| compound | functional | remark | result |
|---|---|---|---|
| amorphous Al0.7Si0.3O1.65 on Ge | dielectric-dependent PBE0 | a learned potential made the glass; this method failed its lab check | calculated forbidden gap width of the dielectric 7.865 eV |
| InP/In0.9375Al0.0625As0.125P0.875 on a (001) InP substrate | HSE06+SOC | - | conduction band offset E_c(second layer) − E_c(first layer) 0.026 eV; valence band offset E_v(first layer) − E_v(second layer) -0.049 eV; calculated energy gap of the first layer 1.384 eV; calculated energy gap of the second layer 1.362 eV |
| F-43m CdSe (110) with a F-43m CuI (110) overlayer, coincidence cell 2 | r2SCAN+rVV10 with HSE06 band edges | this method missed its lab check | valence band offset E_v(film) − E_v(substrate) 0.65 eV; conduction band offset E_c(film) − E_c(substrate) 1.81 eV |
| crystalline NbVN2/a-Al2O3 gate stack | r2SCAN with HSE06 band edges | a learned potential made the glass; doubtful | Schottky barrier Φ_p 4.621 eV |